Formula, Symmetry, Method, Remark, Heat of formation [eV atom⁻¹]
RbMgH3, R-3m, r2SCAN+SOC, -, -0.3
Cd3PFI2, Pm, r²SCAN, -, -0.9
ordered ZnSe0.4Te0.6, I-4m2, PET-OMAD-S (machine-learned potential), -, -0.5
Sr3Hg2Mg2P4, P-3m1, r2SCAN+SOC, -, -0.9
La3RhAl3Sn2, P-62m, GGA-PBEsol, -, -0.7
Cu2CdGeSe2Te2, C2, optB86b-vdW, doubtful: it includes the strain energy of another functional's geometry, -0.2
ordered Zn0.5Cd0.5Al2O4, C2/m, GGA-PBEsol, -, -2.4
Ag2Ru5, I4/mmm, HSE06, -, 0.3